Simulation summary

[PBEsol] ZnSr₃O₄ (space group Amm2) (remark: doubtful: two programs disagree under PBEsol): formation enthalpy = -2.29 eV/atom
[r2SCAN-L] Co₆Pd (space group C2/m) (remark: doubtful: it includes the strain energy of another functional's geometry): formation enthalpy = 0.07 eV/atom
[rev-vdW-DF2] Pd8Si2Bi (space group C2/m) (remark: doubtful: it includes the strain energy of another functional's geometry): formation enthalpy = -0.42 eV/atom
[PBEsol] Ni3Co2 (space group C2/c): formation enthalpy = 0.00 eV/atom
[WC] Pt₁₀Mn (space group C2/m) (remark: doubtful: it includes the strain energy of another functional's geometry): formation enthalpy = -0.13 eV/atom
[mBEEF] Ti2MoCo6Al3 (space group P4/mmm) (remark: doubtful: it includes the strain energy of another functional's geometry): formation enthalpy = -0.51 eV/atom
[r2SCAN+rVV10] WNbSe₅ (space group P2₁/m): formation enthalpy = -0.65 eV/atom
[HSE06] Bi₂PbLa (space group P4/mmm): formation enthalpy = -0.62 eV/atom
[r²SCAN] SnCdBr₆ (space group P3̄): formation enthalpy = -0.93 eV/atom
[optPBE-vdW] Ag₂Mn (space group C2/m): formation enthalpy = 0.22 eV/atom
[vdW-DF-cx] Nb₁₀Si₆C (space group P3̄1m) (remark: doubtful: it includes the strain energy of another functional's geometry): formation enthalpy = -0.74 eV/atom
[SevenNet-l3i5 (machine-learned potential)] GaRuCaBaO₆ (space group F4̄3m) (remark: not the ground state): formation enthalpy = -1.91 eV/atom
[HSE06] CoV₅Si₂ (space group P4̄m2) (remark: doubtful: it includes the strain energy of another functional's geometry): formation enthalpy = -0.49 eV/atom
[r²SCAN] WHfCN (space group P3m1): formation enthalpy = -0.47 eV/atom
[r²SCAN] LiLaF₄ (space group P4/mmm): formation enthalpy = -3.94 eV/atom
[PBEsol] Tl₂SrAs₂ (space group R3̄m): formation enthalpy = -0.40 eV/atom
[r²SCAN] In₂GeTe (space group I4̄2d): formation enthalpy = -0.25 eV/atom
[r²SCAN] Ni₃CaO₄ (space group Pm3̄n): formation enthalpy = -1.65 eV/atom
[PET-OMat-S (machine-learned potential)] Cu₂NiRh₃ (space group P4mm): formation enthalpy = 0.05 eV/atom
[PET-OMAD-S (machine-learned potential)] CuTa4W5 (space group P4/mmm): formation enthalpy = 0.08 eV/atom
[HSE06+D3(BJ)] GeH₃BrClF (space group Pnma): formation enthalpy = -0.44 eV/atom
[BLYP] Sn₂Ge₃C (space group P3m1) (remark: doubtful: it includes the strain energy of another functional's geometry): formation enthalpy = 0.46 eV/atom
[HSE06] AgSbTe₂ (silver antimony telluride) (space group Amm2) (remark: doubtful: it includes the strain energy of another functional's geometry): formation enthalpy = 0.00 eV/atom [lab value: AgSbTe2 (Fm-3m): formation enthalpy -44.5 kJ/mol (298 K, EMF)]
[rev-vdW-DF2] PtPdGe₂S₆ (space group Cm): formation enthalpy = -0.44 eV/atom
[LDA] Au2Cu3NiSn2 (space group Amm2) (remark: doubtful: it includes the strain energy of another functional's geometry): formation enthalpy = -0.02 eV/atom
[PBEsol] Zn₃PbSe₃Te (space group Pmm2): formation enthalpy = -0.46 eV/atom
[LDA] TaPbO₃ (space group Pm3̄m) (remark: doubtful: it includes the strain energy of another functional's geometry): formation enthalpy = -2.49 eV/atom
[PBEsol] BiMnKCl₆ (space group P312), FM spin arrangement: formation enthalpy = -1.28 eV/atom
[PBEsol] Al₄Co₂Mn (space group R3̄m): formation enthalpy = -0.44 eV/atom
[r²SCAN] TaPb₂ScO₆ (space group I4/m): formation enthalpy = -2.59 eV/atom
[PET-OMat-S (machine-learned potential)] BiInSb2Te6 (space group Imm2): formation enthalpy = -0.10 eV/atom
[rMS-RPBEl] MnHgNa₂Cl₆ (space group R3): formation enthalpy = -1.19 eV/atom